Compound, Space group, System, Method, Remark, Result, lab value
RaMnWO6, P312, at 6 GPa, DFT-HSE06, -, volume 14.1 Å³ per atom, -
Mn3Fe6Ni4Pt2, "P-1, no. 2", -, DFT-r2SCAN, doubtful, formation energy -0.03 eV per atom, -
Li2HgSiS2Se2, Ama2, -, PBEsol+D3, -, mean electron effective mass 0.17 electron masses, -
Fe2Ni, "P-3m1, no. 164", -, PBEsol+SOC, -, "density of states within about 0.2 eV of the Fermi level 1.300 states/eV per atom; largest spin moment on one atom 2.663 μB; largest orbital moment on one atom, in size 0.058 μB", -
VAu4, C2/m, +1.2% shear strain between [010] and [100], DFT-PBEsol, -, density of states within about 0.4 eV of the Fermi level 0.764 states/eV per atom; energy relative to the unstrained cell 0.533 meV/atom; shear stress 0.866 GPa, -
InGaSc5Sb7, "R3m, no. 160", -, PET-OMat-S (machine-learned potential), -, formation energy -0.32 eV per atom, -
Ta2V3W, "R-3m, no. 166", ε_biax = -1% in the (11-20) plane, DFT-HSE06, -, volume 15.2 Å³ per atom, -
Sr4Al5Si, "Amm2, no. 38", -, SevenNet-0 (machine-learned potential), -, bulk modulus 34 GPa, -
Y3TiO6, "R3, no. 146", -, CHGNet 0.3.0 (machine-learned potential), -, volume 13.7 Å³ per atom, -
Zr3Ti3Sn2Si, "P-62m, no. 189", -, PBEsol+DMFT, -, largest lasting moment of a d shell in the paramagnet 0.138 μB; largest instantaneous moment of a d shell 1.643 μB; mass enhancement of the quasiparticles 1.117, -
Mg2Cd5Te7, "R3m, no. 160", -, DFT-r2SCAN, -, mean electron effective mass 0.12 electron masses, -
CsNa2AsSe4, "I-42m, no. 121", at the lattice parameters of CsNa2SbSe4, DFT-r2SCAN, -, elastic constant C33 20.85 GPa; elastic constant C44 6.85 GPa; Poisson's ratio (Hill average) 0.276; longitudinal speed of sound in a polycrystal 2.754 km/s; transverse speed of sound in a polycrystal 1.531 km/s; elastic Debye temperature 156.8 K, -
Ga7AlAs2Sb6, "Pm, no. 6", ε_biax = +2.4% in the (001) plane, DFT (LDA), -, volume 27.1 Å³ per atom, -
ErZn5, "P6/mmm, no. 191", -, MGGAC, -, density of states within about 0.2 eV of the Fermi level 0.542 states/eV per atom; spin polarisation near the Fermi level -43.46 %; largest spin moment on one atom 2.910 μB, -
CdCoF5, "Immm, no. 71", -, SevenNet-l3i5 (machine-learned potential), -, lowest optical phonon at the zone centre (negative if imaginary) 49.03 cm⁻¹, -
Au2InSeS2, Cc, on the lattice of Cu2InSeS2, DFT-PBEsol, -, computed band gap 0.00 eV, -
CoV2Si2, "P4/mbm, no. 127", -, DFT-PBEsol, -, volume 12.3 Å³ per atom, -
ordered Hg0.4Zn0.6Te, "R3m, no. 160", -, Stillinger-Weber (force field), -, lowest optical phonon at the zone centre (negative if imaginary) 23.59 cm⁻¹, -
Au2PdSn4, R-3m, -, HSE03+SOC, -, computed band gap 0.00 eV, -
NpTe2, P4/nmm, -, r²SCAN+SOC, -, computed band gap 0.00 eV, -
Li4CdN2, "C2/m, no. 12", "(0001) plane strained biaxially by +2.4%, remaining dimensions unchanged", PBE0-1/3, -, computed band gap 2.83 eV, -
Mn4GaSn3, "R3, no. 146", -, DFT-r2SCAN, -, density of states within about 0.2 eV of the Fermi level 0.675 states/eV per atom; spin polarisation near the Fermi level -48.77 %; largest spin moment on one atom 3.658 μB, -
CaWO4 (calcium tungstate), "P2/c, no. 13", -, DFT-HSE06, -, lattice constant a 5.173 Å; lattice constant b 5.863 Å; lattice constant c 5.156 Å; density 6.123 g/cm³; mean distance to the nearest neighbour 1.910 Å; β of the conventional cell 92.94 °, "CaWO4 (scheelite, I41/a): density 6.12 g/cm³ (X-ray density)"
MgGaSiN3, "Cc, no. 9", -, DFT-r2SCAN, -, volume 10.9 Å³ per atom, -
BaOsF6, R-3m, at 10 GPa, DFT-PBEsol, doubtful: the gap is so narrow that the bands may be crossed or inverted, computed band gap 0.02 eV, -
In3Al2PSb4, Cm, -, DFT-PBEsol, -, volume 30.1 Å³ per atom, -
δ′-NbN, P63/mmc, at 1.5 GPa, WC, -, density of states within about 0.2 eV of the Fermi level 0.318 states/eV per atom; mean Fermi velocity 4.256 10⁵ m/s, -
TiSiC2, "R3m, no. 160", "R3m ordered phase, 12% dissimilar pairs", PET-OMAD-S (machine-learned potential), -, formation energy -0.14 eV per atom, -
UPd2Al3, P6/mmm, -, DFT-PBEsol, not the ground state, volume 17.1 Å³ per atom, -
Sn3Se4Te2, P3m1, on the lattice of Mo3Se4Te2, rev-vdW-DF2, -, density of states within about 0.2 eV of the Fermi level 0.657 states/eV per atom, -
Au2CuIn, "I-4m2, no. 119", -, r²SCAN-L, doubtful: it includes the strain energy of another functional's geometry, energy relative to the Pmmn structure 12.88 meV/atom, -
SrCuSe2, "P4/mmm, no. 123", -, MS-B86bl, -, formation energy -0.95 eV per atom, -